Calculated properties

With DFT-r2SCAN, we obtain for interstitial F at the Σ5 (310)[001] symmetric tilt grain boundary in θ-CuAl2 (one solute atom per 0.91 nm²) (remark: not checked against measurements) a segregation energy for the energetically preferred site, interstitial solute in bulk CuAl₂ as reference (negative = stable segregation) of -0.11 eV.
With r²SCAN+rVV10, we obtain for a gain peak (mostly the antisymmetric C-H stretch of CH3 bonded to N; the 3rd highest in wavenumber of 3 such) in the infrared difference spectrum (after less before, reacting groups only, field normal to the surface, 20 cm-1 line width) of the step O-H* + Hf(NMe2)4 → O-Hf(NMe2)3* + HNMe2 on OH/H-terminated Ge(100)-(2×1) (one of each per dimer, all OH on the same side of the dimer row) (supercell cross-section 1.3 nm²) (remark: the product may have lower forms) a harmonic frequency ω of 2971 cm⁻¹.
With optB88-vdW//rev-vdW-DF2, we obtain for the reaction N2H4* → NH2NH* + H* on Rh(111) precovered with 4.0 Cl per nm² (1.01 nm² cell) (remark: the same calculation in rev-vdW-DF2 missed its lab check on clean surfaces' barriers) a forward activation barrier from the adsorbed reactant of 1.11 eV, a reverse barrier height, E_b,rev, from products at infinite separation on the surface of 1.02 eV and an E_TS(covered) − E_TS(clean), both relative to the gas phase of 0.13 eV.
With r²SCAN+rVV10, we obtain for an O atom (in CHO; bonded to C, and to Si of the surface) of reacted HCOOH (split into OH (on Si) and CHO (on Co and Si)) on bare CoSi₂(111) slab whose topmost trilayer is Si–Co–Si (adsorption density 0.91 nm⁻²) (remark: other products may be lower) a length of the O–C bond of 1.31 angstrom, a length of the O-Si bond to the substrate of 1.77 angstrom and a vertical distance above the highest heavy atom of the adsorbate-free surface of 1.6 angstrom.
With DFT-r2SCAN, we obtain for the V_Ga–Ge_Ga pair in wurtzite gallium mononitride (most stable configuration on the diffusion path) (remark: a rival form or path lies close; not checked against measurements) a relaxation volume for q = -2, E_F at the VBM of 1.5 Å^3 and a relaxation volume (charge state -2, electron reservoir at the CBM) of -10.0 Å^3.
Calculations on one NO molecule in amorphous-phase SiO₂ (bottleneck aperture in one simulation box, ringed by 9 Si and 9 O atoms, centered 2.25 Å from the closest atom of the empty glass, 2.51 Å O-to-O closest contact) with rev-vdW-DF2 on r²SCAN+rVV10 geometries (remark: not checked against measurements; a learned potential made the glass; the search can miss sites where the gas takes an electron or reacts) yield a permeation barrier (highest point on the lowest-barrier path through the glass, relative to the free gas) of 0.82 eV and a bottleneck energy of the easiest diffusion path through the glass, relative to the most stable site of 1.14 eV.
With PBE0-D3(BJ), we obtain for gaseous MoCl(OiPr)4 a permanent dipole moment of 3.02 D, a highest occupied molecular orbital (HOMO) energy of -5.83 eV, a calculated energy difference between the LUMO and the HOMO of 3.19 eV, a zero-point energy (ZPE) of 1035.8 kJ mol⁻¹, a S° at T = 298 K of 718 J/(mol K) and a harmonic wavenumber of the strongest infrared band of 1006 cm⁻¹.
Calculations on interstitial O next to interstitial O in β-Si3N4 [P63/m] (charge -2, C1 symmetry, atom: the defect's O with the shorter distance to its nearest Si, with 2 Si as neighbours) with DFT-r2SCAN (remark: the defect has a further local mode, which wasn't calculated) yield a highest single-atom vibrational wavenumber with all other atoms frozen of 826 cm⁻¹, a ν̃_E (intermediate-stiffness axis, all other atoms fixed) of 520 cm⁻¹ and an Einstein wavenumber along the softest principal axis (all other atoms fixed) of 451 cm⁻¹.
With rev-vdW-DF2, we obtain for the reaction cyclo[CH2CH2CH2CH2CH2]* → cyclo[CH2CH2CH2CH2CH]* + H* on Ir(111) (remark: this method missed its lab check) a forward activation barrier from the adsorbed reactant of 0.61 eV and a transition-state energy referenced to the vapor-phase reactant of -0.02 eV.
With r²SCAN+rVV10, we obtain for SiMe3(OH) adsorbed on hydroxylated monoclinic HfO2(-111), with 2.3 terminal OH and 2.3 bridging OH per nm² (molecular adsorption, coverage 0.76 nm⁻²) a shortest bond from adsorbate O to surface Hf of 2.26 angstrom, a shortest hydrogen bond (O-H···O), adsorbate H to acceptor of 1.54 angstrom, a largest-magnitude change in O-H bond length on adsorption (signed) of 0.066 angstrom and a largest-magnitude change in Si-O bond length on adsorption (signed) of 0.020 angstrom.
Calculations on gaseous MoH(CO)2 (name: dicarbonylhydridomolybdenum) with binary-encounter-Bethe (BEB) theory on Hartree-Fock orbitals with an ωB97M-V threshold (remark: not checked against measurements; Hartree-Fock's electronic state may differ from DFT's) yield a peak electron-impact total ionization cross section (TICS) of 11.6 Å² and an electron energy E_max at peak ionization cross section of 79 eV.
With rev-vdW-DF2, we obtain for AlH3(N(CH3)3) adsorbed on Al/Ni-terminated NiAl(110) precovered with 12.8 Al per nm² (cell cross-section 0.94 nm^2) (remark: this method missed its lab check on clean surfaces) an adsorbate binding energy (negative = attractive) of -1.07 eV and a shift in adsorption energy vs. the clean surface (positive if weaker) of 0.87 eV.
With scalar-relativistic CCSD(T), we obtain for the P + Co system (two neutral atoms in free space) (lowest-energy state found, zero impact parameter, as a function of c.m. collision energy) (remark: not checked against measurements) an internuclear separation at closest approach for E = 1000 eV of 0.4629 angstrom and an internuclear separation at closest approach for E = 3000 eV of 0.308 angstrom.
Calculations on the Hᵢ–Si_C pair in cubic diamond (carbon) (charge +1, C1 symmetry, local vibrational mode: the 2nd highest of 2) with DFT-r2SCAN yield a H→D isotope shift of the defect's harmonic vibrational frequency of -251.9 cm⁻¹ and a H/D wavenumber ratio in the harmonic approximation on deuteration of the defect of 1.176.
With PBE0-D3(BJ)//ωB97X-D3(BJ), we obtain for the gas-phase ion-pair dissociation e⁻ + ScHCl₂ → ScHCl⁺ + Cl⁻ + e⁻ (remark: not checked against measurements) a thermochemical onset at 0 K of 8.57 eV.
Calculations on an isolated pair of neutral He and Sb atoms (lowest electronic state found, classical scattering by the repulsive part of the potential, by centre-of-mass energy) with scalar-relativistic r²SCAN (remark: not checked against measurements) yield a diffusion cross section at 100 eV of 1.82 Å², a diffusion cross section at 300 eV of 0.900 Å², a diffusion cross section at 1000 eV of 0.363 Å² and a diffusion cross section at 3000 eV of 0.135 Å².
Calculations on O_i at the asymmetric 77° GB (9 5̄ 4̄ 3̄)/(3̄ 8 5̄ 7̄), hcp Ru (116 sites prescreened with a machine-learned potential, this one at rank 110 from the most stable, 1.09 solute atoms per square nanometre) with r²SCAN + Landauer transport (remark: this method missed its lab check on pure metals' clean boundaries) yield a solute-induced increase in specific grain boundary resistance of 0.032 fΩ m², a specific resistance of 0.736 fΩ m², a mean probability of electron backscattering into the (9 5̄ 4̄ 3̄) grain for incidence from that grain of 52.2 %, a mean probability of electron backscattering into the (3̄ 8 5̄ 7̄) grain for incidence from that grain of 55.7 % and a ballistic Landauer conductance per unit area of 0.7333 ×10¹⁵ S/m².
With PBEsol ΔSCF on HSE06 geometries, we obtain for an O atom (bonded to 1 Al at 1.70 Å and 1 Hf at 1.90 Å with an angle of 147°; 1.5 Å from the defect's centre; 0.4 Å into the amorphous Al2O3 from the interface) at an O vacancy (charge +2; 0.5 Å into the amorphous Al2O3 from the interface) in a stack of amorphous HfO2 on amorphous Al2O3 (remark: atoms' shifts narrowly missed their lab check; one small model of the interface; includes a wider rearrangement of the stack) an O 1s binding energy shift with respect to the same atom without the defect of -0.13 eV, an initial-state term of ΔE_B(O 1s) relative to the same atom in the defect-free model of -0.20 eV and a final-state contribution to the O 1s core-level shift relative to the same atom without the defect of 0.07 eV.
Calculations on HfCl4 adsorbed on a full inhibitor layer of (dimethylamino)trimethylsilane (bound by SiMe3(NMe2) → SiC5H14N* + ½ H2; 2.0 per nm²), less one molecule per cell, on bare (100) face of copper (simulation cell cross-section 1.01 nm²) with optB88-vdW//r²SCAN+rVV10 (remark: not checked against measurements) yield a ΔE_ads for the molecularly adsorbed state (negative = stable) of -1.48 eV.
Calculations on MoF6 adsorbed on a full inhibitor layer of acetic acid (bound by AcOH → C2H3O2* + ½ H2; 7.4 per nm²), less one molecule per cell, on bare (110) face of tungsten (simulation cell cross-section 1.48 nm²) with r²SCAN+rVV10 (remark: the adsorbed precursor is ionized, so this holds only at about one per cell) yield a shortest fluorine–hydrogen distance, from the molecule to an inhibitor of 2.20 angstrom, a precursor Mo height above the top non-hydrogen atom of the undisturbed layer of 2.4 angstrom and a Bader charge of the adsorbate of -0.93 e.
Calculations on Sn at the Cu(111)/TaN(0001) coincidence interface with N-terminated WC-type TaN (area per solute 0.66 nm², supercell with 4:3 surface cells, rotation angle 30°, in-plane strains in TaN of -0.6% and -0.6%) with DFT-PBEsol (remark: the same calculation in r2SCAN missed its lab check; an idealized interface, with no sites tried inside the TaN; the fracture surfaces are metastable) yield a change in ideal work of separation per segregant atom, Rice-Wang thermodynamic model, segregant on the TaN fracture surface (negative if embrittling) of -1.81 eV.
With HSE06 on r²SCAN geometries, we obtain for a Zn atom (bonded to 4 O; 2.34 Å from the defect) at interstitial H (charge -1; as H on metal; nearest metals In at 1.8 Å, Ga at 2.2 Å, Zn at 2.3 Å, In at 3.1 Å and In at 3.3 Å) in amorphous oxide with a metal composition of In:Ga:Zn = 3:1:2 (remark: such values missed their lab check; a learned potential made the glass; usually not the lowest form at this charge) a ⁶⁷Zn NMR quadrupolar coupling parameter C_Q of 13.9 MHz.
Calculations on C on Nb's site in B-Nb2O5 [C2/c] with DFT-r2SCAN (remark: the spin is unsure) yield a number of singly occupied orbitals in the +3 charge state of 2, a number of singly occupied orbitals in the -1 charge state of 0.0 and a local magnetic moment on the C atom in charge state +3, within its PAW sphere of 0.00 μ_B.
With CCSD(T)//ωB97X-D3(BJ), we obtain for the gas-phase dissociative ionization e⁻ + ReO2Cl2 → ReOCl2 + O⁺ + 2 e⁻ (remark: not checked against measurements; a large triples correction) a thermochemical onset at 0 K of 19.16 eV.